Simulation summary

LDA predicts that a neutral Tl-on-Zr antisite in orthorhombic TlCdZrF₇ (space group Cmcm, no. 63) (40-atom cell) has a total magnetization of the cell of 0.952 Bohr magnetons and a largest single-site spin moment (m_max) of 0.250 Bohr magnetons.